VNbO4 [P-42_1m] (AFM, alternating (100) planes) was studied in r²SCAN (remark: doubtful: it includes the strain energy of another functional's geometry), where its energy relative to the ferromagnetically initialized configuration equals 67.93 meV per V atom.